r2SCAN+rVV10 gives C4H14Li2O12P4 (space group C2/c) an electron effective mass m* of 0.73 m_0.
DFT-r2SCAN predicts that YScMn2Ge2C (space group Cm, #8) has a ρ × λ (worst axis) of 111 ×10⁻¹⁶ Ω m² and a transport spin polarization of 5 %.
DFT-r2SCAN gives YFe2Al (space group Pmma, #51) a closest Fe–Fe contact distance of 2.44 Å, a nearest-neighbour bond length d(Fe–Al) of 2.56 Å and a nearest-neighbour bond length d(Y–Fe) of 2.85 Å.
DFT-r2SCAN gives Hf4CS5 (space group C2/m, #12) an ε2^inter(3 eV) of 9.3 and an ε2^inter(5 eV) of 5.4.
r2SCAN+rVV10 gives Ag2HgSnSe2S2 (space group C2, #5) a band-gap shift per unit pressure of 134 meV/GPa, a computed volume deformation potential of the band gap aV of -5.69 eV, a computed volume deformation potential of the minimum direct band gap of -5.69 eV and a modulus of hydrostatic compression of 42.3 GPa.
r2SCAN+rVV10 gives CuOF2 (space group C2/m) a Cu 3d PDOS per atom integrated over occupied states of 9.1, a centroid of the occupied Cu 3d PDOS (E_VBM = 0) of -2.18 eV, an O 2p PDOS per atom integrated over occupied states of 3.7, a centroid of the occupied O 2p PDOS (E_VBM = 0) of -4.73 eV, a F 2p PDOS per atom integrated over occupied states of 5.7 and a centroid of the occupied F 2p PDOS (E_VBM = 0) of -4.48 eV.
DFT-r2SCAN gives Ca2In3Ga (space group P3m1) a mean imaginary dielectric constant ε₂ due to interband transitions at wavelengths of 800 to 2500 nm of 14.
DFT-r2SCAN predicts that Ca5Mg4In4 (space group I4/m) has an intraband plasma frequency of 3.23 eV, a root-mean-square Fermi velocity of 4.43 ×10⁵ m/s, an electrical resistivity times electron MFP of 22.9 ×10⁻¹⁶ Ω m², a smallest principal plasma frequency of 2.56 eV, a highest plasma frequency ωp in any direction of 4.26 eV and a ρλ along the most favorable axis of 14.7 ×10⁻¹⁶ Ω m².
DFT-HSE06 predicts that CaAgF4 (space group I41/a) has a magnitude of the largest Ag magnetic moment within atomic spheres of 0.61 μB.
r2SCAN+rVV10 predicts that Ba2RhN (space group P4/mmm, #123) has a spontaneous magnetization of 0.047 T and a spin polarization ratio at the Fermi level of -24 %.
r2SCAN+rVV10 gives Ge3As2P (space group C2/m, #12) an electron m* at 6° relative to the a–b plane normal of 0.21 m_0, an electron effective mass me* along the b direction of 0.29 m_0 and an effective mass mn* for electrons 6° away from the a axis of 0.45 m_0.
r2SCAN+rVV10 predicts that In5P3Te3 (space group Pmm2, #25) has an elastic tensor component C11 of 88.2 GPa, an elastic tensor component C12 of 17.6 GPa, an elastic tensor component C13 of 35.6 GPa, an elastic tensor component C22 of 82.0 GPa, an elastic tensor component C23 of 35.3 GPa and an elastic tensor component C33 of 67.1 GPa.
DFT-r2SCAN predicts that Li3In3RhO8 (space group R-3m, #166) has a density of states effective mass for electrons of 1.6 m_0, a Nc at room temperature of 5.3e+19 cm⁻³, an energy separation to the next conduction band of the same spin of 2.64 eV, an energy of the opposite-spin conduction band minimum above the CBM of 2.18 eV, an effective hole mass of 8.4 m_0 and a hole DOS effective mass of 9.2 m_0.
DFT-r2SCAN predicts that tetragonal Ba2YCu3O6 has an effective mass of electrons in the (001) plane of 0.66 m_0 and a c-axis electron effective mass of 28 m_0.
DFT-r2SCAN predicts that Sc3RuGa3Si2 (space group P-62m, #189) has a mean imaginary dielectric constant ε₂ due to interband transitions at wavelengths of 800 to 2500 nm of 22.
r2SCAN+rVV10 gives Rb2HfBrCl5 (space group I4mm) a mean Rb Bader volume of 27.9 Å3, a mean Hf Bader volume of 11.4 Å3, a mean Br Bader volume of 35.4 Å3 and a mean Cl Bader volume of 31.5 Å3.
DFT-r2SCAN gives Ru2AlSn (space group P4/mmm) a 400–700 nm absorption cross section per volume of a sphere in water in the small-particle limit of 13 μm²/μm³ and a 700–1350 nm absorption cross section per volume of a sphere in water in the small-particle limit of 12 μm²/μm³.
r2SCAN+rVV10 gives NaBaTaS4 (space group P21/c, #14) a Ba 5p PDOS per atom integrated over occupied states of 6.0, a centroid of the occupied Ba 5p PDOS (E_VBM = 0) of -11.63 eV, a Ta 5d PDOS per atom integrated over occupied states of 3.7, a S 3p PDOS per atom integrated over occupied states of 4.8 and a centroid of the occupied S 3p PDOS (E_VBM = 0) of -1.60 eV.
DFT-r2SCAN gives BiAmV2O8 (space group I-4m2, #119) a Bi-site Vzz of 8.47 ×10²¹ V/m², an EFG asymmetry parameter η at the Bi site of 0.05, a magnitude of the Bi quadrupole coupling constant of 86.4 MHz and a Bi NQR frequency ν_NQR (highest line) of 14.4 MHz.
DFT-r2SCAN predicts that Hf6Ru7Ga16 (space group Fm-3m, #225) has a Hf-site Vzz of 21.1 ×10²¹ V/m², an EFG asymmetry parameter η at the Hf site of 0.00, a magnitude of the Hf quadrupole coupling constant of 1721 MHz and a Hf NQR frequency ν_NQR (highest line) of 369 MHz.
DFT-r2SCAN predicts that Ba2Ir12Si7 (space group P-6, #174) has a reflectivity for light of wavelength 450 nm of 50 %, a reflectivity for light of wavelength 550 nm of 49 %, a reflectivity for light of wavelength 633 nm of 54 % and a reflectivity for light of wavelength 650 nm of 54 %.
r2SCAN+U predicts that BaNp4O12 (space group C2/m, #12) has a Ba 5p PDOS per atom integrated over occupied states of 5.9, a centroid of the occupied Ba 5p PDOS (E_VBM = 0) of -11.10 eV, a Np 6d PDOS per atom integrated over occupied states of 1.5, a centroid of the occupied Np 6d PDOS (E_VBM = 0) of -3.75 eV, a Np 5f PDOS per atom integrated over occupied states of 3.6 and a centroid of the occupied Np 5f PDOS (E_VBM = 0) of -1.89 eV.
DFT-HSE06 predicts that Cs2KRh(CN)6 (space group P21/c, #14) has a computed smallest direct gap of 7.16 eV and a computed Eg^SOC of 7.10 eV.
r2SCAN+rVV10 predicts that ZrP2S6 (space group Fdd2, #43) has a nearest-neighbour bond length d(P–S) of 2.02 Å and a nearest-neighbour bond length d(Zr–S) of 2.57 Å.
DFT-HSE06 predicts that ErCmS3 (space group Cmcm) (remark: 4f levels left out) has a computed smallest direct gap of 2.05 eV and a computed Eg^SOC of 1.58 eV.
DFT-r2SCAN gives CrPt8Cu2 (space group C2/m) a computed Eg^SOC of 0.00 eV.
DFT-r2SCAN predicts that potassium erbium double sulfate (space group P21/c, #14) has an electron m* at 8° relative to the a–b plane normal of 2.0 m_0, an effective mass mn* for electrons 8° away from the a axis of 4.4 m_0 and an electron effective mass me* along the b direction of 6.9 m_0.
DFT-r2SCAN gives LaScPd4 (space group Cmcm, #63) a bare conduction-electron plasma energy Ep of 2.69 eV, a minimum unscreened plasma energy over polarizations of 2.45 eV, a lowest plasmon excitation energy of 9.45 eV, an opaque-surface solar absorptance α_sol of 46 %, a daylight transmission at 10 nm thickness of 19 % and a spectral width of the hyperbolic regime of 0.00 eV.
DFT-r2SCAN gives Cu6Ag (space group I4/mmm, #139) an ε2^inter(3 eV) of 6.2 and an ε2^inter(5 eV) of 6.5.
DFT-HSE06 predicts that LuYO3 (space group P63/mmc) has a computed smallest direct gap of 4.81 eV and a computed Eg^SOC of 4.72 eV.
DFT-r2SCAN gives Ba2Mg6PdGa (space group R-3m, #166) a reflectivity for light of wavelength 450 nm of 60 %, a reflectivity for light of wavelength 550 nm of 65 %, a reflectivity for light of wavelength 633 nm of 62 % and a reflectivity for light of wavelength 650 nm of 61 %.
DFT-r2SCAN gives FeIr4CuGa2 (space group P4/mmm, #123) an intraband plasma frequency of 5.18 eV, a root-mean-square Fermi velocity of 6.08 ×10⁵ m/s, an electrical resistivity times electron MFP of 12.6 ×10⁻¹⁶ Ω m², a smallest principal plasma frequency of 4.95 eV, a highest plasma frequency ωp in any direction of 5.30 eV and a ρλ along the most favorable axis of 11.9 ×10⁻¹⁶ Ω m².